Calculated properties

According to r²SCAN+rVV10, monoclinic (P21/c) Hf0.5Zr0.5O2 with Gd on 12.5% of the cation sites and Ta on 12.5% of the cation sites (stress-free, one quasi-random Hf12Zr12Gd4Ta4O64 cell) has a mean q<sub>B</sub>(Gd) of 2.19 e, a mean q<sub>B</sub>(Hf) of 2.72 e, a mean q<sub>B</sub>(Zr) of 2.68 e, a mean q<sub>B</sub>(Ta) of 3.03 e and a mean q<sub>B</sub>(O) of -1.34 e. At the r²SCAN+rVV10 level, polar orthorhombic ZrO<sub>2</sub> (space group 29) with cation-site Gd at 6.25% and compensating O vacancies on 1.56% of the O sublattice ((001) film, equibiaxial strain -2%, one SQS realization, cell contents Zr<sub>30</sub>Gd<sub>2</sub>O<sub>63</sub>) shows a mean q<sub>B</sub>(Gd) of 2.21 e, a mean q<sub>B</sub>(Zr) of 2.68 e and a mean q<sub>B</sub>(O) of -1.35 e. According to r²SCAN+rVV10, charge-compensated Gd-doped tetragonal HfO<sub>2</sub> (P42/nmc) with Gd on 6.25% of cation sites and vacancies on 1.56% of O sites (in-plane lattice fixed to the polar phase's (111) plane at -3% biaxial strain, most stable orientation of this phase, one Hf<sub>30</sub>Gd<sub>2</sub>O<sub>63</sub> special quasirandom structure) (remark: the tetragonal cell is distorted, and is tetragonal only on average) has a mean q<sub>B</sub>(Gd) of 2.22 e, a mean q<sub>B</sub>(Hf) of 2.72 e and a mean q<sub>B</sub>(O) of -1.36 e. At the r²SCAN+rVV10 level, the antipolar Pbca phase of HfO<sub>2</sub> with Gd and Nb substituted on 3.12% and 3.12% of the cation sites, respectively (cell and ions relaxed to zero stress, single Hf<sub>30</sub>GdNbO<sub>64</sub> SQS cell) shows a mean q<sub>B</sub>(Gd) of 2.21 e, a mean q<sub>B</sub>(Hf) of 2.73 e, a mean q<sub>B</sub>(Nb) of 2.88 e and a mean q<sub>B</sub>(O) of -1.36 e. At the r²SCAN+rVV10 level, antipolar orthorhombic (Pbca) ZrO2 with Gd on 6.25% of the cation sites, Ga on 6.25% of the cation sites and compensating vacancies on 3.12% of the O sites (stress-free, one quasi-random Zr28Gd2Ga2O62 cell) shows a mean q<sub>B</sub>(Gd) of 2.20 e, a mean q<sub>B</sub>(Zr) of 2.68 e, a mean q<sub>B</sub>(Ga) of 2.01 e and a mean q<sub>B</sub>(O) of -1.35 e. At the r²SCAN+rVV10 level, the antipolar Pbca phase of Hf<sub>0.5</sub>Zr<sub>0.5</sub>O<sub>2</sub> with Gd and Ta substituted on 3.12% and 3.12% of the cation sites, respectively (cell and ions relaxed to zero stress, single Hf<sub>15</sub>Zr<sub>15</sub>GdTaO<sub>64</sub> SQS cell) shows a mean q<sub>B</sub>(Gd) of 2.21 e, a mean q<sub>B</sub>(Hf) of 2.73 e, a mean q<sub>B</sub>(Zr) of 2.69 e, a mean q<sub>B</sub>(Ta) of 3.04 e and a mean q<sub>B</sub>(O) of -1.35 e. According to r²SCAN+rVV10, antipolar orthorhombic (Pbca) HfO2 with Gd on 12.5% of the cation sites and Ta on 12.5% of the cation sites (stress-free, one quasi-random Hf24Gd4Ta4O64 cell) has a mean q<sub>B</sub>(Gd) of 2.20 e, a mean q<sub>B</sub>(Hf) of 2.73 e, a mean q<sub>B</sub>(Ta) of 3.03 e and a mean q<sub>B</sub>(O) of -1.35 e. At the r²SCAN+rVV10 level, tetragonal (P42/nmc) ZrO<sub>2</sub> co-doped with Gd on 6.25% and Si on 3.12% of the cation sites, with compensating vacancies on 1.56% of the O sites (cell and ions relaxed to zero stress, single Zr<sub>29</sub>Gd<sub>2</sub>SiO<sub>63</sub> SQS cell) shows a mean q<sub>B</sub>(Gd) of 2.23 e, a mean q<sub>B</sub>(Zr) of 2.69 e, a mean q<sub>B</sub>(Si) of 3.31 e and a mean q<sub>B</sub>(O) of -1.36 e.